Calculated properties

formula  case  method  remark  Hf 4f7/2 core-level binding energy (CLBE, from the surface's pre-adsorption vacuum level, aligned to one measured peak) [eV]
hydroxylated m-HfO2(-111) slab with 2.3 singly coordinated and 2.3 bridge-bonded OH groups per nm² of surface  surface Hf atom (bonded to 6 O, and to S of the adsorbate; 1.8 Å below the adsorbate-free surface's top heavy atom) beside intact adsorbed HexSH, coverage 0.76 × 10¹⁴ cm⁻²  r2SCAN ΔSCF on r2SCAN+rVV10 geometries  its lab check passed, but had no case like this; its calibration, in a metal, may not carry over; less sure for a transition metal in a compound  21.40